DFT results

Q: What does HISS give for GaAl₃N₃P (space group No. 38)?
A: The lowest optical phonon at the zone centre (negative if imaginary) is 127.0 cm⁻¹.

Q: What does HSE06 hybrid DFT give for ordered Hg₀.₂Zn₀.₈Se₀.₂Te₀.₈ (space group No. 8) (under biaxial strain of -0.75% in the (001) plane)?
A: The computed smallest direct gap is 1.327 eV, the energy relative to the unstrained cell is 0.693 meV/atom and the mean in-plane stress, positive in tension is -0.518 GPa.

Q: What does r2SCAN meta-GGA give for the barium strontium hafnium oxide BaSr₂Hf₃O₉ (space group No. 123) (remark: doubtful)?
A: The hole mass (harmonic mean over directions) is 1.369 m_e.

Q: What does DFT (PBEsol) give for Tl₂ZrCl₄IBr (space group No. 8) (remark: without LO-TO splitting)?
A: The highest zone-center phonon frequency is 306 cm⁻¹.

Q: What does rigid-ion Morse (force field) give for MgZnO2 (space group P-4m2) (-2% biaxial strain in the (001) plane)?
A: The volume is 11.8 Å³ per atom.

Task: estimate the r2SCAN meta-GGA result for ordered La₃CuSi₀.₅Ge₀.₅Se₇ (space group No. 143).
Answer: computed smallest direct gap 1.810 eV

Experiment gives CdTe (cubic, F-43m) a density of 5.8544 g/cm³ (single crystal, 298 K).
Task: estimate the HSE06 hybrid DFT result for CdTe (space group Cm).
Answer: density 5.636 g/cm³, mean distance to the nearest neighbour 2.841 Å and mean distance from Te to its 4 nearest neighbours 2.842 Å

Q: What does AM05 give for the scandium titanium boride Sc₂TiB₆ (space group No. 191)?
A: The density of states within about 0.2 eV of the Fermi level is 0.276 states/eV per atom.

Task: estimate the DFT (PBEsol) result for In₃AlN₃P (space group No. 156).
Answer: volume 16.5 Å³ per atom

Task: estimate the PET-OMat-S (machine-learned potential) result for the gadolinium carbide Gd₃C (space group No. 71).
Answer: volume 26.3 Å³ per atom

Task: estimate the HSE06 hybrid DFT result for ordered TiPtGe₀.₅Si₀.₅ (space group No. 115).
Answer: formation energy -1.08 eV per atom

Q: What does PET-OMat-S (machine-learned potential) give for intermetallic BaNa₂Mg (space group No. 225)?
A: The volume is 37.7 Å³ per atom.